Calculated properties

We ran r2SCAN+U+rVV10 on rutile manganese difluoride (space group P4<sub>2</sub>/mnm) and found that its bipolar splitting is 0.00 eV.
We ran r2SCAN+U on Fe3Cr3O8 (space group P-42m) and found that its bipolar splitting is 1.11 eV.